Calculated properties

compound & space group & functional & result \\
\hline
Hf$_2$V$_2$Ru & I4/mmm, #139 & DFT-r2SCAN & plasma frequency 3.05 eV; RMS Fermi velocity 3.33 ×10⁵ m/s; λ × ρ$_0$ 19.8 ×10⁻¹⁶ Ω m²; smallest principal plasma frequency 1.77 eV; largest intraband plasma frequency 3.53 eV; product of bulk resistivity and mean free path (ρ$_{0λ}$) along the optimal axis 15.0 ×10⁻¹⁶ Ω m² \\
TaNb & Pm-3m, #221 & DFT-r2SCAN & average Ta Bader charge -0.10 e; average Nb Bader charge 0.10 e \\
C$_{14}$H$_{19}$NO$_3$ & P2$_1$, #4 & r2SCAN + spin-orbit coupling & spin splitting ΔE$_{VB}$ 0.00 meV; conduction-band spin splitting 0.00 meV \\
Mg6ZnCoO8 & P4/mmm & r2SCAN+U & energy separation to the next valence band of the same spin 0.03 eV \\